Simulation summary

Calculations on Zr2CoNiSi2 in C2/m (-0.75% uniaxial strain along [100]) with r2SCAN+SOC yield a density of states within about 0.2 eV of the Fermi level of 0.525 states/eV per atom. With GLLB-SC, we obtain for moganite (silicon(IV) oxide) an electron effective mass of 0.54 electron masses. When SiO2 (amorphous) is measured, the electron mass is 0.5 m_e (film, tunnelling effective mass, thermally grown thin oxide, Fowler-Nordheim tunnelling). With HSE06+D3(BJ), we obtain for V2MoTe6 (vanadium molybdenum telluride) in C2/m (-0.75% [100] uniaxial strain) a theoretical band gap of 0.0 eV. Calculations on ScBi4Se7 in P-3m1 with r2SCAN+rVV10 yield a density of 7.090 g/cm³, a mean distance to the nearest neighbour of 2.835 Å, a lattice constant a of 4.110 Å, a lattice constant c of 22.95 Å and a mean distance from the Sc site to its 6 nearest neighbours of 2.787 Å. With hybrid DFT (HSE06), we obtain for TiRuCoAl intermetallic in Pmmm (remark: doubtful) a theoretical smallest direct gap of 0.639 eV. With rSCAN, we obtain for ILi6O5P in F-43m a volume of 11 Å³ per atom. Calculations on CrPt6Al intermetallic in P4/mmm with OFR2 (remark: doubtful: it includes the strain energy of another functional's geometry) yield a formation energy of -0.5 eV per atom. Calculations on As6BiK3Se12 in P-3 (+2% [1-100] uniaxial strain) with PET-OMAD-S+D3(BJ) (machine-learned potential) yield a volume of 26 Å³ per atom.